We ran GFN1-xTB (tight binding) on Ge6 Pb1 Si1 (I-4) and found that its density of states within about 0.2 eV of the Fermi energy is 0.041 states/eV per atom.